Task: estimate the r2SCAN result for Na2Ca3Si3O10 (C2/c).
Answer: bulk over shear modulus 1.81, longitudinal sound speed 6.96 km/s, transverse sound speed 3.92 km/s, mean sound speed 4.36 km/s, Debye temperature 551 K and minimum lattice thermal conductivity 1.5 W/(m K)

Q: What does r2SCAN+rVV10 give for ordered W0.25Mo0.75Te0.5SeS0.5 (P3m1)?
A: The bulk over shear modulus is 1.47, the longitudinal sound speed is 3.65 km/s, the transverse sound speed is 2.18 km/s, the mean sound speed is 2.41 km/s, the Debye temperature is 260 K and the minimum lattice thermal conductivity is 0.58 W/(m K).

Q: What does r2SCAN give for Rh3IrIn4 (P4/mmm) (remark: metallic, and in good metals electrons carry most of the heat)?
A: The bulk over shear modulus is 2.55, the longitudinal sound speed is 4.75 km/s, the transverse sound speed is 2.41 km/s, the mean sound speed is 2.70 km/s, the Debye temperature is 316 K and the minimum lattice thermal conductivity is 0.82 W/(m K).

Q: What does r2SCAN+rVV10 give for Sr3P2 (Ia-3)?
A: The bulk over shear modulus is 2.45, the longitudinal sound speed is 4.27 km/s, the transverse sound speed is 2.19 km/s, the mean sound speed is 2.46 km/s, the Debye temperature is 222 K and the minimum lattice thermal conductivity is 0.44 W/(m K).

Q: What does r2SCAN give for HgBeS2 (I-42d)?
A: The bulk over shear modulus is 2.19, the longitudinal sound speed is 4.56 km/s, the transverse sound speed is 2.43 km/s, the mean sound speed is 2.72 km/s, the Debye temperature is 302 K and the minimum lattice thermal conductivity is 0.73 W/(m K).

Task: estimate the r2SCAN result for Ca3C3Se (P-6m2).
Answer: bulk over shear modulus 1.96, longitudinal sound speed 6.02 km/s, transverse sound speed 3.31 km/s, mean sound speed 3.69 km/s, Debye temperature 412 K and minimum lattice thermal conductivity 0.99 W/(m K)

Q: What does r2SCAN give for ScMg2Ni9 (R-3m) (remark: metallic, and in good metals electrons carry most of the heat)?
A: The bulk over shear modulus is 2.09, the longitudinal sound speed is 6.11 km/s, the transverse sound speed is 3.30 km/s, the mean sound speed is 3.69 km/s, the Debye temperature is 471 K and the minimum lattice thermal conductivity is 1.3 W/(m K).

Task: estimate the r2SCAN result for Y6RhSe3S2 (C2/m) (remark: metallic, and in good metals electrons carry most of the heat).
Answer: bulk over shear modulus 1.75, longitudinal sound speed 5.00 km/s, transverse sound speed 2.85 km/s, mean sound speed 3.16 km/s, Debye temperature 331 K and minimum lattice thermal conductivity 0.73 W/(m K)

Task: estimate the r2SCAN+rVV10 result for Sn(PF6)F (P1).
Answer: bulk over shear modulus 1.68, longitudinal sound speed 3.32 km/s, transverse sound speed 1.91 km/s, mean sound speed 2.12 km/s, Debye temperature 274 K and minimum lattice thermal conductivity 0.75 W/(m K)

Q: What does r2SCAN+rVV10 give for InSn2I5 (I4/mcm)?
A: The bulk over shear modulus is 1.70, the longitudinal sound speed is 2.28 km/s, the transverse sound speed is 1.31 km/s, the mean sound speed is 1.46 km/s, the Debye temperature is 131 K and the minimum lattice thermal conductivity is 0.25 W/(m K).

Task: estimate the r2SCAN+U result for Mg4NiO5 (C2/m).
Answer: bulk over shear modulus 1.35, longitudinal sound speed 9.07 km/s, transverse sound speed 5.54 km/s, mean sound speed 6.11 km/s, Debye temperature 867 K and minimum lattice thermal conductivity 2.5 W/(m K)

Q: What does r2SCAN give for NiS2 (Pnnm)?
A: The bulk over shear modulus is 1.46, the longitudinal sound speed is 6.44 km/s, the transverse sound speed is 3.85 km/s, the mean sound speed is 4.27 km/s, the Debye temperature is 508 K and the minimum lattice thermal conductivity is 1.3 W/(m K).